r²SCAN predicts that the complex formed by S at a substitutional site and the vacancy in cubic diamond (carbon) (charge -2) (remark: such values missed their lab check; one k-point can split like atoms by about 0.3 eV) has an initial-state C 1s binding-energy shift from the perfect crystal (mean over 6 atoms 2.0 Å from the defect's centre) of -2.89 eV and an initial-state C 1s binding-energy shift from the perfect crystal (mean over 11 atoms 2.7 Å from the defect's centre) of -1.67 eV.
r²SCAN gives a Ti interstitial defect in 4H-carborundum (No. 186) (4H polytype, charge +4) (remark: such values missed their lab check) an initial-state C 1s binding-energy shift from the perfect crystal (mean over 3 atoms 2.0 Å from the defect's centre) of 3.16 eV, an initial-state C 1s binding-energy shift from the perfect crystal (mean over 3 atoms 2.4 Å from the defect's centre) of 2.48 eV and an initial-state C 1s binding-energy shift from the perfect crystal (mean over 3 atoms 3.7 Å from the defect's centre) of 1.49 eV.